Computed values

## a-GaZnO (Ga:Zn = 2:1), Zn atom (bonded to 4 O; 3.41 Å from the defect) at an O vacancy holding one H (charge +1; as H on metal; the missing O was bonded to 3 Ga; nearest metals Ga at 1.6 Å, Ga at 2.7 Å, Ga at 3.2 Å, Ga at 3.4 Å and Zn at 3.4 Å)
HSE06 on r2SCAN geometries results
remark: such values missed their lab check; a learned potential made the glass
electric quadrupole interaction constant C_Q(⁶⁷Zn): 21.6 MHz

## a-GaZnO (Ga:Zn = 1:5), Zn atom (bonded to 4 O at 1.91 to 2.02 Å), defect-free, melt-quenched sample 5
HSE06 on r2SCAN geometries results
remark: such values missed their lab check; a learned potential made the glass; the sign means little, as η is near 1
electric quadrupole interaction constant C_Q(⁶⁷Zn): -23.0 MHz